At the LAK on r2SCAN geometries level, an O atom (bonded to 1 In and 3 Ga; 2.74 Å from the defect) at an O vacancy holding one H (charge +1; as H on metal; the missing O was bonded to 2 In and 1 Ga; nearest metals Ga at 1.9 Å, In at 2.7 Å, Ga at 3.0 Å, Ga at 3.2 Å and In at 3.2 Å) in amorphous indium-gallium oxide (1:2 In:Ga) (remark: such values missed their lab check; a learned potential made the glass) shows a ¹⁷O quadrupolar coupling constant C_Q of 2.31 MHz.
According to LAK ΔSCF on r2SCAN geometries, an O atom (neighbours Ga at 1.84 Å (which has 4 O), Ga at 1.97 Å (3 O), In at 2.14 Å (6 O); 2.52 Å from the defect) at an O vacancy with one H 2.6 Å away (charge -1; as H on metal; the missing O was bonded to 1 In and 2 Ga; the metals nearest to the vacant site are Ga at 1.4 Å, In at 1.9 Å, Ga at 2.1 Å, Zn at 3.1 Å and Ga at 3.4 Å) in In-Ga-Zn oxide (amorphous, 1:4:1 metal atomic ratio) (remark: not checked against measurements; a learned potential made the glass; metals trap two of the electrons, and in HSE06 such forms are almost never as stable as charge +1; without the cell's charged background, about 0.2 eV higher per unit of positive charge) has a ΔEB(O 1s) with respect to the pristine-film O average of -0.29 eV.
According to HSE, a Si dangling bond (backed by two Si and one O) near the interface of SiO2 on Si(001) (model 3) (0.7 Å into the Si from interface 2, total charge 0, reaction: Si-H + HF → Si-F + H2) (remark: one path at one site in one model; an end point may not be fully relaxed; the products have a lower arrangement; not checked against measurements) has a reverse energy barrier of 1.49 eV and a ΔE = E_final − E_initial of -0.15 eV.
According to PBEsol with a finer k-mesh on r2SCAN+rVV10 geometries, a ferroelectric o-phase (Pca21) HfO₂ (001) layer between two grounded W (110) contacts (8 cation planes thick, bcc W strained to fit the film, abrupt single-domain model, polarization counted from cubic fluorite, with 1 O removed for each outermost cation at its top interface, polarized toward the top interface) (remark: not checked against measurements; includes any change in the interface's reconstruction) has a formation energy of the O-deficient interface from the stoichiometric one, referenced to O₂ at 0 K without correction of 4.64 eV per O removed.
At the binary-encounter-Bethe (BEB) theory on G0W0 levels//ωB97X-D3(BJ) level, gaseous CF3CHF (name: 1,2,2,2-tetrafluoroethyl radical) (remark: not checked against measurements) shows a peak position of the electron-impact ionization cross section of 113 eV.
According to HSE, N_O with added F near the a-SiO₂/a-InGaZnO₄ interface (3.0 Å into the a-InGaZnO₄ from interface 1) (remark: one site in one model; its depth differs with its charge) has a total spin magnetization in charge state +2 of 2 μB and a highest Hirshfeld atomic spin density, on N, q = +2 of 1.04 μB.
At the DD-RSH-CAM level, the point defect Br_{F} in sellaite (MgF₂) shows a nearest-neighbour Br–F distance, charge state +5 of 1.72 Å, an off-center displacement of Br (charge state +5) of 1.42 Å, a nearest-neighbour Br–F distance, charge state +4 of 1.77 Å, an off-center displacement of Br (charge state +4) of 1.42 Å, a nearest-neighbour Br–F distance, charge state +2 of 1.82 Å and an off-center displacement of Br (charge state +2) of 2.13 Å.
According to rev-vdW-DF2, gaseous Fe2(C9H20N3)2(hmds)2 (C9H20N3 has SMILES CCN(CC)C(=[N-])N(CC)CC) (of the crystal in space group P-1, Z = 2 (primitive cell)) (remark: the crystal's bond lengths may be wrong, to judge by measurements) has a magnitude of the molecular dipole of 0.01 D, a mean r(Fe–N) of 1.909 Å and a mean Fe···Fe distance of bridged pairs of 2.442 Å.
According to r2SCAN+rVV10, a gain peak (mostly the Ge-H stretch of GeH bonded to three Si) in the infrared difference spectrum (after less before, reacting groups only, field normal to the surface, 20 cm-1 line width) of the step NH3(g) → NH2* + H* (at neighbouring atoms of two dimers in one row (bare Ge and bare Ge)) on pristine Si(001)(2×1) (computational cell 2.4 nm² in area) (remark: the product may have lower forms) has a harmonic vibrational wavenumber ν̃ of 2104 cm⁻¹.
At the GGA-PBEsol level, interstitial F at the Σ7 (321)[-111] STGB in CsCl-type NiAl (one impurity atom per 0.92 nm²) (remark: not checked against measurements) shows a Rice-Wang change in work of separation per solute atom, solute left in its as-cleaved position (negative if embrittling) of -0.47 eV.
At the harmonic transition-state theory on optB88-vdW//rev-vdW-DF2 level, the reaction Si₃H₈* → SiH₃SiH₂SiH₂* + H* on Si-terminated PtSi(011) (axes b < a < c) precovered with 6.3 Cl per nm² (slab area 1.58 × 10⁻¹⁴ cm² per cell) (remark: the same calculation in rev-vdW-DF2 missed its lab check on clean surfaces' barriers; the surface itself rearranges) shows a log10 of the forward rate coefficient in s⁻¹ at 200 °C of 1.2, a log10 of the forward rate coefficient in s⁻¹ at 300 °C of 2.8, a log10 of the forward rate coefficient in s⁻¹ at 400 °C of 3.9, a log10(k_rev/s⁻¹) at 300 °C, per site at unit coverages of 8.1 and a log10 γ (reaction probability per gas-phase collision with the surface, no blocking by the layer, 300 °C) of -9.5.
According to GGA-PBEsol, diffusion of the pair of substitutional Cu and a vacancy on Ta sites along the (0001) twin boundary in WC-type TaN (remark: not checked against measurements) has a migration barrier along [11-20] of 3.07 eV and a migration barrier along [-1100] of 3.07 eV.
At the PBE0-D3(BJ)//ωB97X-D3(BJ) level, the gas-phase ion-pair formation e⁻ + SeMe(OSiMe3) → SeMe⁻ + OSiMe3⁺ (rearranged) + e⁻ (remark: not checked against measurements) shows a thermodynamic energy threshold E_thr at 0 K of 7.10 eV.
At the LAK with a full core hole on r2SCAN geometries level, an O atom (of a hydroxyl; neighbours Ga at 1.91 Å (which has 5 O), In at 2.16 Å (6 O); H at 0.979 Å; 0.98 Å from the defect) at interstitial H (charge +1; as a hydroxyl; nearest metals Ga at 2.4 Å, Ga at 2.7 Å, In at 2.7 Å, Zn at 2.8 Å and Ga at 2.9 Å) in In-Ga-Zn oxide (amorphous, 2:3:1 metal atomic ratio) (remark: such values missed their lab check; a learned potential made the glass) shows a chemical shift of the O K absorption edge onset vs. the same atom with the defect absent of 2.19 eV and a ΔE_centroid (O K-edge XAS, relative to the same atom without the defect) of 0.88 eV.
At the DD-PBE0 on HSE06 geometries level, the point defect Au_{Al} in AlN (charge 0, spin 1, about C1 symmetry, nucleus: Al with 4 N at 1.87 to 1.90 Å, 3.14 Å from the atom with the most spin) (remark: the isotropic part lacks core polarization) shows a ²⁷Al isotropic hyperfine coupling constant of -6.15 MHz and a b(²⁷Al) = (A∥ − A_iso)/2 of 0.31 MHz.
According to r2SCAN+rVV10, the etch step *Ga + *NH2 + HBr(g) → *Ga-Br + NH3(g) (HBr turning NH2 into NH3) on NH₂/NH₃-terminated GaN(0001) (3:1 ratio, one ligand on every top Ga) (periodic surface cell, 1.05 nm² in area) (remark: not checked against measurements; a higher saddle may lie on the way; the polar slab has an unscreened field; the saddle covers only a later part of the step; the saddle may be that of another motion) has an activation energy referenced to the starting configuration of the path of 1.17 eV and an ETS − E_separated reactants of 0.09 eV.
At the TASK level, a near-interface V_Si at the polar faces of 4H-SiC under nitrided SiO₂ (5.8 Å into the 4H-SiC from interface 1, the Si face, (0001), of 4H-SiC against nitrided SiO2, at a site bonded to 4 C) (remark: one site in one model; the same calculation in HSE06 missed its lab check) shows a thermodynamic transition level ε(-1/-2) relative to the 4H-SiC valence band maximum of 1.95 eV and a thermodynamic transition level ε(-2/-3) relative to the 4H-SiC valence band maximum of 2.85 eV.
At the HSE06-D3(BJ)//r2SCAN+rVV10 level, the etch step CHF3(g) → CHF2 (on 1 La and 1 O) + F (on 3 La), with the surface's La-O formed (CHF3 breaking its C-F bond) on hexagonal La₂O₃(0001) with no adsorbates (simulation box with 1.20 nm² in-plane area) (remark: not checked against measurements; a lower path may exist) shows a reaction barrier measured from the adsorbed initial state of 2.47 eV, an energy of the transition state with respect to the infinitely separated reactants of 2.12 eV, a reverse activation barrier of 4.07 eV and an overall activation barrier ΔE‡ (largest uphill difference between any state and a subsequent one) of 2.47 eV.
At the GGA-PBEsol level, the band of the O-H stretch of OH bonded to Si and Zr (one mode per cell) at the reacting site before the step Zr-O-H* + Hf(NMe2)4 → Zr-O-Hf(NMe2)3* + HNMe2 (earlier: ZrCl4 binds at O-H and loses Cl as HCl, then H2O replaces the grafted group's Cl with OH, releasing HCl (three times)) on (101) surface of α-cristobalite SiO₂ with 4.9 Q³ silanols/nm² (computational cell 1.6 nm² in area) (remark: not checked against measurements) shows an integrated IR absorption intensity per cell, polarised along the surface normal of 23 km/mol.
At the r2SCAN on PBEsol geometries level, random substitution of tungsten by germanium in cubic W (space group Im-3m) (3.0 for every 100 atomic sites of the perfect crystal) shows an electronic density of states at the Fermi energy, N(EF) of 0.38 states/(eV atom).
At the transition-state theory on rev-vdW-DF2//r2SCAN+rVV10 level, the etch step *TiBr3 + *Br → TiBr4(g) (the Ti is an adatom, and takes Br from the terrace) on Ti(0001) with its terrace covered by 3.4 Br per nm² (periodic surface cell, 1.19 nm² in area) (remark: not checked against measurements; its electronic state is in doubt; r2SCAN+rVV10's magnetism here may be an artefact; the products lie above the transition state; the saddle may be that of another motion) shows a log10 k (k in s⁻¹) at 25 °C, starting from an intermediate of 6.4, a log10 k (k in s⁻¹) at 250 °C, starting from an intermediate of 8.9 and a log10 k (k in s⁻¹) at 600 °C, starting from an intermediate of 10.3.
At the ωB97M-V//ωB97X-D3(BJ) level, the oxidative addition IrCl(CO)₃(g) + SiH₂Cl₂(g) → Ir(SiH₂Cl)Cl₂(CO)₃(g) (remark: this method missed its lab check on activation energies) shows an enthalpy barrier at 298 K with respect to the free reactants on the singlet potential energy surface of 100.5 kJ/mol.
At the LAK ΔSCF on r2SCAN geometries level, an O atom (of a hydroxyl; neighbours In at 2.22 Å (which has 5 O), Ga at 2.22 Å (6 O), In at 2.43 Å (6 O); H at 0.971 Å; 0.97 Å from the defect) at interstitial H (charge +1; as a hydroxyl; nearest metals In at 2.6 Å, Ga at 2.6 Å, In at 2.7 Å, In at 2.8 Å and In at 3.5 Å) in amorphous indium-gallium oxide (2:1 In:Ga) (remark: a learned potential made the glass; without the cell's charged background, about 0.2 eV higher per unit of positive charge) shows a ΔEB(O 1s) with respect to the pristine-film O average of 1.80 eV.
According to rev-vdW-DF2, Ni(CH3C(CH2)CH3)Cl adsorbed on Al-terminated Ni2Al3(10-11) (remark: some starts fell apart, so it may be short-lived) has a net atoms-in-molecules (AIM) charge of the adsorbate of -1.96 e, an adsorption-induced work function change at a coverage of one adsorbate per 1.21 nm² of -0.22 eV and a highest-frequency harmonic mode of the adsorbate of 3029 cm⁻¹.